Simulation summary

We ran r2SCAN on Sn3PbSSe2Te (Pmm2) (remark: doubtful: the cell and its end members may not have kept one structure) and found that its excess enthalpy over a mechanical mixture of Pmm2 Pb₄SSe₂Te and Pmm2 Sn₄SSe₂Te is -1.480 meV atom⁻¹.
We ran PBEsol on ordered In₀.₂₅Al₀.₇₅N (P3m1, #156) and found that its lowest optical phonon frequency at Γ (imaginary shown as negative) is 93.96 cm-1, its mean κ_lat (T = 300 K) is 89.84 W/mK, its κL perpendicular to c at 300 K is 116.4 W/mK, its c-axis phonon thermal conductivity κph at T = 300 K is 36.74 W/mK and its lattice thermal conductivity (κxx + κyy + κzz)/3 at 300 K with one isotope per element is 90.32 W/mK.
When AgCuSc₂ (P4/mmm, #123) is calculated with MS2 (remark: doubtful: it includes the strain energy of another functional's geometry), the ΔHf is -0.27 eV/atom.
We ran PBEsol on IO₆RbSr₂ (R3̄, #148) and found that its hole effective mass mh* harmonically averaged over directions is 2.651 m_0, its Hill shear modulus is 26.17 GPa, its Young's modulus E in the Hill approximation is 67.79 GPa, its C11 is 114.9 GPa, its C12 is 48.61 GPa and its C13 is 20.95 GPa.